Task: estimate the B3LYP-D4/C-PCM with 12 explicit outer waters result for the aqueous species Fe(C2H7NO)2(H2O)2²⁺ (octahedral, quintet, ligand bound by 2 alcohol OH and 2 amine N, protonated at coordinated alcohol O ×2; ligand, in any protonation state: ethanolamine).
Answer: ⟨r(Fe–N_amine)⟩ 2.187 Å, average of the Fe–OH(alcohol) bond lengths 2.229 Å, ⟨r(Fe–OH2)⟩ 2.151 Å, count of donated hydrogen bonds to outer-sphere water 7 and number of hydrogen bonds accepted from outer-sphere water molecules 3

Q: What does DD-PBE0 on HSE06 geometries give for the Ti-C pair (TiAl–CN) in w-aluminum nitride (charge -1, spin 1/2, about Cs symmetry, nucleus: Al with 4 N at 1.85 to 1.90 Å, 3.14 Å from the atom with the most spin, mean of 2 alike) (remark: the sign means little, as η is near 1)?
A: The ²⁷Al nuclear quadrupole coupling constant (NQCC) is 2.84 MHz.

Task: estimate the r²SCAN+rVV10 result for Hf0.5Zr0.5O2:Sn (Pca2₁, Sn on 6.25% of cation sites) ((111) epitaxial film, biaxial strain of 0%, alloy modelled by one Hf15Zr15Sn2O64 SQS, spatially uniform switching via a tetragonal structure).
Answer: average relative displacement of anions and cations on polarization reversal 0.561 Å and effective charge per anion over the polarization reversal path -1.95 e

Q: What does ωB97X-D3(BJ) give for the gas-phase silylation NiCp(NO) + SiH4 → Ni(SiH3)(NO) + CpH (remark: spin-contaminated)?
A: The new Ni–Si bond length in the first product is 2.33 Å, the Mayer bond order between the newly bonded Ni and Si atoms in the first product is 0.94 and the Hirshfeld charge of Ni in the first product is 0.19 e.

Task: estimate the DFT (r2SCAN) result for an O atom (bonded to 4 Zn; 3.32 Å from the defect) at an O vacancy (charge 0; the missing O was bonded to 1 Ga and 3 Zn; nearest metals Zn at 1.5 Å, Zn at 1.6 Å, Zn at 1.6 Å, Ga at 2.6 Å and Zn at 3.2 Å) in amorphous Ga-Zn-O with Ga:Zn = 1:5 (remark: not checked against measurements; a learned potential made the glass; with the core hole its sign may differ).
Answer: initial-state ΔBE(O 1s) vs. the O mean in the defect-free film 0.06 eV and defect-induced initial-state shift in the O 1s binding energy of the same atom -0.13 eV

Task: estimate the HSE06-D3//r²SCAN+rVV10 result for Ru(EtCp)2 adsorbed on hydroxylated β-Ga2O3(010), with 5.8 terminal OH and 5.8 bridging OH per nm² (coverage 0.73 per nm², intact) (remark: not checked against measurements).
Answer: E_slab+ads − E_slab − E_ads,free -1.07 eV

Task: estimate the one-shot HSE06 on r²SCAN+rVV10 orbitals and geometries result for an unsupported (0001) slab of corundum-type α-Al2O3 (space group R-3c) containing 7 cation layers (hkl in the 4.8 × 4.8 × 13.0 Å setting, 2×2 supercell, unpassivated, 1 Ga-substituted Al sites per 78 Å² cell, dopants in the centre of the film) (remark: not checked against measurements; the k-mesh can miss a band edge).
Answer: ionization potential (IP) at the face with the higher vacuum level 7.50 eV, ionisation energy I measured to the lower of the slab's two vacuum levels 7.42 eV, χ (face with higher E_vac) 1.26 eV, electron affinity relative to the lower of the film's two vacuum levels 1.18 eV and calculated Eg (counting any surface states) 6.24 eV

Task: estimate the DFT (r2SCAN) result for an H atom (neighbours In at 1.78 Å (which has 3 O), In at 2.12 Å (5 O); nearest O at 2.61 and 2.70 Å) at an O vacancy with one H 2.3 Å away (charge 0; as H on metal; the missing O was bonded to 4 In; the metals nearest to the vacant site are In at 1.9 Å, In at 2.3 Å, In at 2.6 Å, In at 2.8 Å and In at 3.5 Å) in amorphous 2:1:1 indium-gallium-zinc oxide (remark: not checked against measurements; a learned potential made the glass; this form is never the stable one in HSE06).
Answer: isotropic part of the ¹H hyperfine tensor 42.3 MHz, smallest-magnitude principal value of the ¹H hyperfine tensor 40.6 MHz, ¹H hyperfine interaction along the principal axis of second-strongest coupling 40.9 MHz and ¹H A-tensor principal value (largest by absolute value) 45.4 MHz

Task: estimate the binary-encounter-Bethe (BEB) theory on Hartree-Fock orbitals with an ωB97M-V threshold result for gaseous PH(OMe) (name: hydrido(methoxo)phosphorus) (remark: this method missed its lab check).
Answer: maximum total electron ionization cross section σ_max 8.00 Å²

Q: What does hybrid DFT (HSE06) give for a Ti-for-Ga substitution (TiGa) in zinc-blende gallium phosphide (charge 0, spin 1/2, about D2 symmetry, nucleus: P with 4 Ga at 2.36 Å, 5.96 Å from the atom with the most spin, mean of 4 alike) (remark: the isotropic part lacks core polarization)?
A: The eigenvalue of A(³¹P) closest to zero is -1.65 MHz, the median-magnitude eigenvalue of A(³¹P) is -1.68 MHz and the largest-magnitude principal value of the ³¹P hyperfine tensor is -3.11 MHz.

Q: What does DFT (r2SCAN) give for one impact of a neutral 50 eV Ne atom on HfO2(-111) (monoclinic, fluorinated, 18.3 F/nm²) (perpendicular incidence, target point 0.1 Å from the highest Hf, line 0.54 Å from F lying 1.8 Å above the top and 0.10 Å from Hf lying at the top, substrate at 0 K, snapshot at the projectile's force maximum) (remark: not checked against measurements; one trajectory, not a mean)?
A: The potential energy change ΔE_pot from the resting slab and far-off projectile is 19.84 eV.

Q: What does hybrid DFT (HSE06) give for the vacancy-C pair (VB–CB) in c-boron nitride (charge +1, spin 3/2, about Cs symmetry, nucleus: C with 4 N at 1.45 to 1.52 Å, part of the defect, 4.08 Å from the atom with the most spin)?
A: The isotropic ¹³C hyperfine coupling constant is -5.33 MHz, the ¹³C anisotropic hyperfine parameter b (A∥ = a + 2b) is 0.62 MHz, the atomic spin population (Voronoi partitioning) is -0.006 electrons, the net s-electron spin within the atom's projector augmented-wave sphere is -0.002 electrons and the p-projected spin magnetization within the atom's PAW sphere is -0.009 electrons.

Q: What does ωB97M-V with measured sublimation enthalpies and rev-vdW-DF2's formation energy of the solid give for the reaction Ti(CH3)2Cp2(g) + 17 AlH(CH3)2(g) → Al3Ti(s) + 2 AlCp(g) + 12 Al(CH3)3(g) + 17/2 H2(g) (remark: this method missed its lab check)?
A: The 298 K reaction enthalpy is -6.17 eV.

Q: What does DFT (PBEsol) give for the band of the skeletal bend at CH bonded to two C and two Mo (mixed with the skeletal bend at CH bonded to two C and Mo; the lower in wavenumber of 2 such; one mode per cell) at the reacting site after the step C5H5* → C5H4* + H* (earlier: Cp is adsorbed alone) on clean Mo(110) (supercell cross-section 1.1 nm²) (remark: not checked against measurements; the product may have lower forms)?
A: The out-of-plane IR intensity per cell is 0.0 km/mol.

Task: estimate the all-electron r²SCAN ΔSCF on r²SCAN+rVV10 geometries result for a C atom (bonded to 3 H and N; the lower in binding energy of 2 such) of gaseous N,N'-dimethylacetamidine (HMe-amd) (isolated molecule).
Answer: C 1s core-level shift with respect to C bound to 4 H atoms in gaseous CH4 0.00 eV

Task: estimate the DFT (r2SCAN) result for an O atom (bonded to 3 In and 1 Zn; 3.66 Å from the defect) at an O vacancy holding one H (charge -1; as H on metal; the missing O was bonded to 2 In, 1 Ga and 1 Zn; nearest metals In at 1.8 Å, In at 2.2 Å, Ga at 2.4 Å, Zn at 2.8 Å and Zn at 3.4 Å) in amorphous 2:1:3 indium-gallium-zinc oxide (remark: not checked against measurements; a learned potential made the glass; it may ionize in a larger cell; metals trap two of the electrons, and in HSE06 such forms are almost never as stable as charge +1; includes a lasting rearrangement of the glass; without the cell's charged background, about 0.2 eV higher per unit of positive charge; with the core hole its sign may differ).
Answer: initial-state ΔBE(O 1s) vs. the O mean in the defect-free film -0.26 eV and defect-induced initial-state shift in the O 1s binding energy of the same atom 0.33 eV

Q: What does DFT (r2SCAN) give for V_Al near the Si3N4/Al0.25Ga0.75N interface on the polar faces of Al0.25Ga0.75N (3.9 Å deep in Al0.25Ga0.75N from interface 2, the N-polar (000-1) face of Al0.25Ga0.75N in contact with Si3N4, 4-fold N coordinated) (remark: one site in one model; a metastable level in HSE06; the defect moves or rebonds away from this site; the same calculation in HSE06 missed its lab check)?
A: The Et − Ev (+3/+2), Al0.25Ga0.75N is 0.51 eV.

Task: estimate the r²SCAN-D4//ωB97X-D3(BJ) result for the gas-phase reaction Si(OCH3)3(CH2CH2CH3) + cyclo[NHSiH2NHSiH2] → Si(OCH3)2(CH2CH2CH3)(NHSiH2NHSiH2OCH3) (second reactant: a molecular model of a silazane ring of two Si; surface modeled: silicon nitride) (remark: not checked against measurements; a structure keeps a stray imaginary mode).
Answer: 298 K reaction enthalpy -115.9 kJ mol⁻¹

Task: estimate the PBEsol on r²SCAN geometries result for V on Ti's site at the I2 stacking fault on (0001) in hexagonal titanium (P6_3/mmc, No. 194) (remark: not checked against measurements; this method finds another magnetic state).
Answer: segregation energy at the site closest to the fault plane (negative = bound) -0.089 eV

Task: estimate the PBEsol ΔSCF on r²SCAN+rVV10 geometries result for a surface Ta atom (bonded to 3 N, and to Cl and Hf of the adsorbate; level with the adsorbate-free surface's top heavy atom; one of 2 alike) beside reacted HfCl4 (split into Cl2Hf (on Ta) and 2 × Cl (on Ta)) on bare θ-TaN(0001), ending in Ta (adsorbed at an areal density of 1.12/nm²) (remark: its lab check passed, but had no case like this; the surface is metastable, as it has a lower form; its calibration, in a metal, may not carry over; other products may be lower).
Answer: Ta 4f7/2 binding energy (referenced to the Fermi level, calibrated to one measured line) 22.40 eV

Task: estimate the RPBE on rescaled r²SCAN geometries result for a free-standing 0.38 nm thick (101) film of tetragonal ditungsten nitride (I4_1/amd, No. 141) (6 layers of atoms, both sides ending in W and cut 0.94 Å out from the next N/W plane) (remark: this method missed its lab check on elements' work functions).
Answer: Φ 4.07 eV

Task: estimate the ωB97M-V//r²SCAN+rVV10 result for the etch step (*F)(*P)(*PF)2InF2 → the surface without it + InF3(g) (InF3 leaving; once the site has reacted with 3 F2) on clean InP(110) surface (1.47 nm^2 surface supercell) (remark: not checked against measurements; it's only for a move to another site; other bonds change too).
Answer: ΔE_rxn (to adsorbed products) 0.41 eV

Task: estimate the RPBE//rev-vdW-DF2 result for Al(CH3)ClF(ads) → AlClF(ads) + CH3(ads) on Al-terminated ZrAl3-type ZrAl3(110).
Answer: reaction barrier measured from the adsorbed reactant 0.38 eV and transition-state energy referenced to the vapour-phase reactant -0.89 eV

Task: estimate the r²SCAN+rVV10 result for an O vacancy near the interface of an amorphous Al2O3 layer on a WSe2 monolayer (d = 3.2 Å from interface 1 into a-Al2O3, local coordination 4 × Al) (remark: one site in one model; shallow levels aren't counted; includes a wider rearrangement of the stack; the defect moves or rebonds away from this site; a lower structure may be missing).
Answer: most stable charge state for EF at the valence band maximum of monolayer WSe2 2 e and stable charge state with the Fermi level at the conduction band minimum of monolayer WSe2 1 e